First-principles data

With r2SCAN+D3(BJ)-ATM, we obtain for a neutral missing O atom (3-fold site) in Sr2Sc2O5 (space group C2/m) (36-atom host supercell, chemical potentials taken from the elemental phases) an energy of formation of 6.99 eV.